DFT results

According to PBEsol+DMFT, tetragonal TiMoCo4Ag2 (P-4m2) has a maximum dynamically screened moment of a d shell in the paramagnetic state of 0.192 μ_B, a largest instantaneous d-shell magnetic moment of 1.806 μ_B and a mass enhancement m*/m of 1.363.

According to PBEsol+DMFT, PbVS3 (Cmc21) has a maximum dynamically screened moment of a d shell in the paramagnetic state of 0.924 μ_B and a largest instantaneous d-shell magnetic moment of 1.844 μ_B.

According to PBEsol+DMFT, tetragonal Ti2CoPt2CuAl2 (P-4m2) (shear strain of +3% between the [001] and [100] directions) (remark: not the ground state) has a maximum dynamically screened moment of a d shell in the paramagnetic state of 1.302 μ_B and a largest instantaneous d-shell magnetic moment of 1.685 μ_B.

According to PBEsol+DMFT, Fe4IrAl5 (P4/mmm) (+0.8% biaxial strain in the (001) plane) has a maximum dynamically screened moment of a d shell in the paramagnetic state of 0.652 μ_B, a largest instantaneous d-shell magnetic moment of 1.749 μ_B and a mass enhancement m*/m of 1.695.

According to PBEsol+DMFT, tetragonal YFeIrSi2 (I-4m2) (+1% biaxial strain parallel to (001)) has a maximum dynamically screened moment of a d shell in the paramagnetic state of 0.254 μ_B, a largest instantaneous d-shell magnetic moment of 1.696 μ_B and a mass enhancement m*/m of 1.230.

According to PBEsol+DMFT, Rh5Pt (P4/mmm) has a maximum dynamically screened moment of a d shell in the paramagnetic state of 0.147 μ_B, a largest instantaneous d-shell magnetic moment of 1.327 μ_B and a mass enhancement m*/m of 1.198.

According to PBEsol+DMFT, tetragonal Co4Ni4N (I4/mmm) (+1.2% axial strain in the [001] direction) has a maximum dynamically screened moment of a d shell in the paramagnetic state of 0.758 μ_B, a largest instantaneous d-shell magnetic moment of 1.597 μ_B and a mass enhancement m*/m of 2.438.

According to PBEsol+DMFT, orthorhombic Ga2CrTeO8 (Cmmm) (+2.4% biaxial (001) strain at constant perpendicular cell length) has a maximum dynamically screened moment of a d shell in the paramagnetic state of 2.053 μ_B and a largest instantaneous d-shell magnetic moment of 2.383 μ_B.

According to PBEsol+DMFT, Ru2Cu4Al5In3 (C2) has a maximum dynamically screened moment of a d shell in the paramagnetic state of 0.075 μ_B, a largest instantaneous d-shell magnetic moment of 1.359 μ_B and a mass enhancement m*/m of 1.063.

According to PBEsol+DMFT, monoclinic VWO5 (C2/c) has a maximum dynamically screened moment of a d shell in the paramagnetic state of 0.260 μ_B, a largest instantaneous d-shell magnetic moment of 1.524 μ_B and a mass enhancement m*/m of 1.181.

According to PBEsol+DMFT, cubic HfPdNiAl (F-43m) has a maximum dynamically screened moment of a d shell in the paramagnetic state of 0.099 μ_B, a largest instantaneous d-shell magnetic moment of 1.013 μ_B and a mass enhancement m*/m of 1.169.

At the PBEsol+DMFT level, epsilon-iron monosilicide (-1.5% axial strain in the [110] direction) shows a maximum dynamically screened moment of a d shell in the paramagnetic state of 0.274 μ_B and a largest instantaneous d-shell magnetic moment of 1.606 μ_B.

At the PBEsol+DMFT level, CsCl-type cobalt monosilicide (Pm-3m) (-3% biaxial strain parallel to (001)) shows a maximum dynamically screened moment of a d shell in the paramagnetic state of 0.238 μ_B, a largest instantaneous d-shell magnetic moment of 1.311 μ_B and a mass enhancement m*/m of 1.474.

At the PBEsol+DMFT level, CsNiRhCl6 (P-31m) (+3% shear strain between [11-20] and [1-100]) shows a maximum dynamically screened moment of a d shell in the paramagnetic state of 1.821 μ_B and a largest instantaneous d-shell magnetic moment of 1.866 μ_B.

At the PBEsol+DMFT level, La2FeIr4Sn3 (P-4m2) shows a maximum dynamically screened moment of a d shell in the paramagnetic state of 2.494 μ_B and a largest instantaneous d-shell magnetic moment of 2.734 μ_B.

At the PBEsol+DMFT level, tetragonal TiCo4Ge3 (I4/mmm) (+2.4% biaxial (001) strain at constant perpendicular cell length) shows a maximum dynamically screened moment of a d shell in the paramagnetic state of 0.412 μ_B, a largest instantaneous d-shell magnetic moment of 1.581 μ_B and a mass enhancement m*/m of 1.708.

At the PBEsol+DMFT level, trigonal WCrSi4C6 (P3m1) (+2.4% biaxial (0001) strain at constant perpendicular cell length) shows a maximum dynamically screened moment of a d shell in the paramagnetic state of 1.797 μ_B and a largest instantaneous d-shell magnetic moment of 2.438 μ_B.

According to PBEsol+DMFT, rhombohedral V6C3P (R3) has a maximum dynamically screened moment of a d shell in the paramagnetic state of 0.202 μ_B, a largest instantaneous d-shell magnetic moment of 1.819 μ_B and a mass enhancement m*/m of 1.283.

According to PBEsol+DMFT, cubic Sr2TiRuO6 (Fm-3m) has a maximum dynamically screened moment of a d shell in the paramagnetic state of 1.534 μ_B and a largest instantaneous d-shell magnetic moment of 1.979 μ_B.

At the PBEsol+DMFT level, rhombohedral Co2Pt3 (R-3m) (at the lattice parameters of Ir2Pt3) shows a maximum dynamically screened moment of a d shell in the paramagnetic state of 1.524 μ_B, a largest instantaneous d-shell magnetic moment of 1.903 μ_B and a mass enhancement m*/m of 3.127.

According to PBEsol+DMFT, monoclinic V3Pt5 (P2/m) (at the lattice parameters of Mn3Pt5) has a maximum dynamically screened moment of a d shell in the paramagnetic state of 0.871 μ_B, a largest instantaneous d-shell magnetic moment of 2.095 μ_B and a mass enhancement m*/m of 1.525.

At the PBEsol+DMFT level, trigonal CoAu5In2Bi2 (P3m1) shows a maximum dynamically screened moment of a d shell in the paramagnetic state of 0.407 μ_B, a largest instantaneous d-shell magnetic moment of 1.448 μ_B and a mass enhancement m*/m of 1.330.

At the PBEsol+DMFT level, cubic Ru2CoSi (F-43m) (at the lattice parameters of Fe2CoSi) shows a maximum dynamically screened moment of a d shell in the paramagnetic state of 0.729 μ_B, a largest instantaneous d-shell magnetic moment of 1.552 μ_B and a mass enhancement m*/m of 1.829.

According to PBEsol+DMFT, tetragonal FePd6Co (P4/mmm) has a maximum dynamically screened moment of a d shell in the paramagnetic state of 3.001 μ_B and a largest instantaneous d-shell magnetic moment of 3.112 μ_B.